Computed values

Task: estimate the DFT-r2SCAN result for a nearest-neighbor V_O–H_i pair in monoclinic HfO2 (P2_1/c, monoclinic) (charge +1, at a 3-fold site of O, C1 symmetry, atom: the defect's H, with 3 Hf and 2 O as neighbours) (remark: the H fills the vacancy).
Answer: ωE (stiffest axis, all other atoms clamped) 1336 cm-1, Einstein wavenumber along the intermediate principal axis (all other atoms fixed) 1095 cm-1 and ν̃_E (softest axis, all other atoms fixed) 753 cm-1

Task: estimate the DFT-r2SCAN result for a nearest-neighbor Mg_Si–V_N pair in β-Si3N4 (P6_3/m, hexagonal) (charge -1, Cs symmetry, atom: the defect's Mg, with 3 N as neighbours).
Answer: ωE (stiffest axis, all other atoms clamped) 480 cm-1, Einstein wavenumber along the intermediate principal axis (all other atoms fixed) 423 cm-1 and ν̃_E (softest axis, all other atoms fixed) 291 cm-1

Q: What does DFT-r2SCAN give for a nearest-neighbor Si_C–H_i pair in 4H-SiC (4H polytype, charge +1, Cs symmetry, atom: the defect's H, with 3 Si as neighbours)?
A: The ωE (stiffest axis, all other atoms clamped) is 2149 cm-1, the Einstein wavenumber along the intermediate principal axis (all other atoms fixed) is 968 cm-1 and the ν̃_E (softest axis, all other atoms fixed) is 658 cm-1.

Task: estimate the DFT-r2SCAN result for a nearest-neighbor P_Si–V_O pair in alpha-quartz SiO2 (P3_221, trigonal) (charge +1, C1 symmetry, atom: the defect's P, with 3 O and 1 Si as neighbours).
Answer: ωE (stiffest axis, all other atoms clamped) 682 cm-1, Einstein wavenumber along the intermediate principal axis (all other atoms fixed) 676 cm-1 and ν̃_E (softest axis, all other atoms fixed) 601 cm-1

Task: estimate the DFT-r2SCAN result for a nearest-neighbor H_i–O_i pair in diamond cubic Si (charge -1, Cs symmetry, atom: the defect's O, with 2 Si as neighbours).
Answer: ωE (stiffest axis, all other atoms clamped) 960 cm-1, Einstein wavenumber along the intermediate principal axis (all other atoms fixed) 138 cm-1 and ν̃_E (softest axis, all other atoms fixed) 134 cm-1

Q: What does DFT-r2SCAN give for a nearest-neighbor F_O–H_i pair in zircon-type HfSiO4 (charge 0, C1 symmetry, atom: the defect's H, with 1 Si as neighbours)?
A: The ωE (stiffest axis, all other atoms clamped) is 2320 cm-1, the Einstein wavenumber along the intermediate principal axis (all other atoms fixed) is 1364 cm-1 and the ν̃_E (softest axis, all other atoms fixed) is 739 cm-1.

Q: What does DFT-r2SCAN give for the point defect B_Al in 2H-AlN (charge 0, C3v symmetry, atom: the defect's B, with 4 N as neighbours)?
A: The ωE (stiffest axis, all other atoms clamped) is 631 cm-1, the Einstein wavenumber along the intermediate principal axis (all other atoms fixed) is 605 cm-1 and the ν̃_E (softest axis, all other atoms fixed) is 603 cm-1.

Task: estimate the HSE06 at r2SCAN's lattice result for a nearest-neighbor N_O–O_N pair in Si2N2O (Cmc2_1, orthorhombic) (charge -2, C1 symmetry, atom: the defect's O, with 2 Si as neighbours) (remark: the structure may be metastable in r2SCAN).
Answer: ωE (stiffest axis, all other atoms clamped) 604 cm-1